1. RuCoSi2, (001) film, ~9 Å thick, outermost Ru replaced by Ni: LDA workfunction 4.88 eV
2. CsCl-type AlNi (110), d_slab = 10.2 Å: PET-OMat-S (machine-learned potential) surface energy σ 1.57 J m-2
3. CuPt-ordered GaAlAs2 (11-20) in R3m, d_slab = 14.0 Å: PBEsol average nearest-neighbor distance ⟨dNN⟩ 2.440 Å, film thickness measured between the outermost atomic centers 12.51 Å, shortest interatomic distance d_min 2.419 Å
4. rutile-type SiO2, P incorporated on the O sublattice (P(O)), 1 in every 16 substituted: PBEsol total spin moment per cell 0.999 Bohr magnetons, largest on-site spin moment 0.399 Bohr magnetons